GaAs(110) slab, initially bare, with Cl surface coverage of 13.3 atoms per square nanometre (lateral cell area of 1.35 nm²) was studied in HSE06//r²SCAN+rVV10 (remark: a rebuilt layer, which a real surface needn't reach; r2SCAN+rVV10 missed its lab check on level shifts), where its E_VBM − E_vac of the slab equals -7.46 eV and its CBM of the slab vs. vacuum equals -5.80 eV.

Within r²SCAN+rVV10, the reaction O-H* + InMe3 → O-InMe2* + CH4 (first ligand exchange) on Si(100)-2×1 surface with one OH and one H per dimer and all OH groups aligned on one side of the row (periodic cell with a 1.18 nm² cross section) (remark: its k-points omit Γ, so the gap may be too wide) is found to have a vacuum-aligned highest occupied eigenvalue of the initial slab of -4.94 eV, an E_LUMO − E_vac of the slab before reaction of -3.39 eV and a vacuum-referenced highest occupied level of the reacted slab once any volatile product has desorbed of -4.66 eV.

monolayer MoS2 + 11.5 Cl/nm² adsorbed (lateral cell area of 1.40 nm²) was studied in HSE06//r²SCAN+rVV10 (remark: a rebuilt layer, which a real surface needn't reach), where its E_VBM − E_vac of the slab equals -7.31 eV and its CBM of the slab vs. vacuum equals -6.88 eV.

Within r²SCAN+rVV10, the etch step (*N)2(*NH)Si(OCH3) + HF(g) → (*N)2(*NH)SiF + CH3OH(g) (HF replacing OCH3) on β-Si3N4(0001) with surface group densities of 6.0 nm⁻² for NH2 and 6.0 nm⁻² for NH (periodic slab with a lateral area of 1.50 nm²) is found to have a vacuum-referenced energy of the slab's highest occupied state after reaction and desorption of any volatile product of -4.42 eV, a vacuum-aligned lowest unoccupied level of the product slab, free of gaseous products of -0.57 eV and a post-reaction outward dipole of the simulation cell minus that of the pre-reaction surface (any gas-phase product excluded) of -0.11 e Å.

Within r²SCAN+rVV10, the etch step (*O)2Si(CH3)2 + HCl(g) → (*O)2SiCl(CH3) + CH4(g) (HCl replacing CH3) on amorphous SiO2 with 4.1 × 10¹⁴ Si-CH3 groups/cm² (Si site, starting coordination 2 O (1.64, 1.65 Å) + 2 C (1.84, 1.85 Å), rupture of the 1.84 Å bond, lateral cell area 1.45 nm²) (remark: may include the release of crowding strain; one patch of a glass that a learned potential made; one site of one small amorphous model) is found to have a vacuum-referenced energy of the slab's highest occupied state after reaction and desorption of any volatile product of -7.52 eV, a vacuum-aligned lowest unoccupied level of the product slab, free of gaseous products of -1.13 eV and a post-reaction outward dipole of the simulation cell minus that of the pre-reaction surface (any gas-phase product excluded) of -0.01 e Å.

The etch step (*Ge)3GeF + F2(g) → (*Ge)2GeF2 + *GeF (F2 breaking the Ge-Ge back bond) on Ge(111) surface with each topmost Ge atom bonded to one H atom (periodic slab with a lateral area of 1.25 nm²) was studied in r²SCAN+rVV10 (remark: its k-points omit Γ, so the gap may be too wide), where its pre-reaction highest occupied energy level of the slab with respect to vacuum equals -4.99 eV, its vacuum-aligned LUMO level of the starting slab equals -3.50 eV, its vacuum-referenced energy of the slab's highest occupied state after reaction and desorption of any volatile product equals -5.23 eV and its vacuum-aligned lowest unoccupied level of the product slab, free of gaseous products equals -3.61 eV.

The etch step *InF + *O + HF(g) + H2O(g) → *InF-F + *O-H + H2O(g) (HF splitting its H-F bond over InF and O, with H2O as the proton's relay) on fluorinated bixbyite In2O3(111), with 3.4 bridging F per nm² (at a site with one In that starts bonded to O at 2.15, O at 2.16, O at 2.20, O at 2.25, O at 2.27 and F at 2.28 Å, 1.78 nm² cell) was studied in r²SCAN+rVV10, where its pre-reaction highest occupied energy level of the slab with respect to vacuum equals -7.26 eV and its vacuum-aligned LUMO level of the starting slab equals -5.52 eV.

A full inhibitor layer of 2,2,6,6-tetramethyl-3,5-heptanedione (enol) (bound by Hthd + OH* → C11H19O2* + H2O) on amorphous HfO2 with 6.7 OH per nm² (1.19 nm² cell, 1.7 molecules per nm²) was studied in r²SCAN+rVV10 (remark: one patch of a glass that a learned potential made), where its highest occupied state of the slab referenced to the vacuum level equals -4.68 eV and its LUMO energy of the slab relative to the vacuum level equals -2.02 eV.

An inhibitor layer of (dimethylamino)trimethylsilane (bound by SiMe3(NMe2) + H* → SiC3H9* + C2H7N) on hydroxylated h-La2O3(0001) with 10.0 OH nm⁻² (inhibitor coverage 0.8 nm⁻² (molecules), 1.20 nm² cell) was studied in r²SCAN+rVV10 (remark: the slab has a lower form; this layer may not form), where its highest occupied state of the slab referenced to the vacuum level equals -4.79 eV and its LUMO energy of the slab relative to the vacuum level equals -0.96 eV.

A neutral N atom on Si's site in SiC (4H polytype, (000-1) face, H-covered) (periodic cell with a 0.98 nm² cross section) was studied in r²SCAN+rVV10 (remark: includes a rearrangement of the surface; its k-points omit Γ, so the gap may be too wide), where its highest occupied level of the slab (with N in the sixth atomic layer, relative to vacuum) equals -3.12 eV and its lowest unoccupied level of the slab (with N in the sixth atomic layer, relative to vacuum) equals -1.94 eV.

Within r²SCAN+rVV10, the etch step *AlF + *NH + HCl(g) → *AlF-Cl + *NH-H (HCl splitting its H-Cl bond over AlF and NH) on AlN(10-10), with one F on each top Al and one H on each top N (0.93 nm² cell) is found to have a pre-reaction highest occupied energy level of the slab with respect to vacuum of -8.55 eV, a vacuum-aligned LUMO level of the starting slab of -3.28 eV and a Δμ_⊥ per cell (initial surface → TS, outward positive) of -0.07 e Å.

Within r²SCAN+rVV10, the etch step CF4(g) → CF3 (on 1 O) + F (on 1 Ga and 1 Zn) (CF4 breaking its C-F bond) on bare surface of noncrystalline InGaZnO4 (periodic slab with a lateral area of 1.16 nm²) (remark: one patch of a glass that a learned potential made) is found to have a pre-reaction highest occupied energy level of the slab with respect to vacuum of -7.24 eV, a vacuum-aligned LUMO level of the starting slab of -5.32 eV and a Δμ_⊥ per cell (initial surface → TS, outward positive) of 0.46 e Å.

The etch step (*GeH)(*Si)2SiH + HCl(g) → (*GeH)(*Si)SiHCl + *SiH (HCl breaking the Si-Si back bond) on Si0.5Ge0.5(100)-(2×1), with one H on each dimer atom (at the Si that starts bonded to H at 1.49, Si at 2.35, Si at 2.36 and Ge at 2.46 Å, whose 2.36 Å bond breaks, 1.22 nm² cell) was studied in r²SCAN+rVV10 (remark: its k-points omit Γ, so the gap may be too wide; one random arrangement of the alloy), where its pre-reaction highest occupied energy level of the slab with respect to vacuum equals -5.06 eV and its vacuum-aligned LUMO level of the starting slab equals -3.38 eV.

Within r²SCAN+rVV10, a neutral Ga atom on Al's site in H-covered AlN(0001)-2×2 with N adatoms (1.00 nm² cell) (remark: its k-points omit Γ, so the gap may be too wide) is found to have a highest occupied level of the slab (with Ga in the top atomic layer (a covered site), relative to vacuum) of -6.20 eV, a lowest unoccupied level of the slab (with Ga in the top atomic layer (a covered site), relative to vacuum) of -1.94 eV, a highest occupied level of the slab (with Ga in the top atomic layer (a site that bears an adatom), relative to vacuum) of -6.26 eV and a lowest unoccupied level of the slab (with Ga in the top atomic layer (a site that bears an adatom), relative to vacuum) of -2.11 eV.

Within r²SCAN+rVV10, the etch step (*NH)(*O)SiF2 + HCl(g) → (*O)SiClF2···*NH2 (HCl adding across the Si-N back bond; once the site has reacted with 1 HF) on amorphous Si2N2O with 1.7 NH2, 3.4 OH and 3.4 NH per nm² (at the Si that starts bonded to F at 1.58, F at 1.60, O at 1.62 and N at 1.68 Å, 1.18 nm² cell) (remark: one patch of a glass that a learned potential made; one site of one small amorphous model; the surface is metastable, as it has a lower form) is found to have a pre-reaction highest occupied energy level of the slab with respect to vacuum of -5.50 eV and a vacuum-aligned LUMO level of the starting slab of -1.10 eV.

Within HSE06-D3(BJ)//r²SCAN+rVV10, bare CoO(100) (1.42 nm² cell) is found to have an E_VBM − E_vac of the slab of -5.07 eV and a CBM of the slab vs. vacuum of -1.96 eV.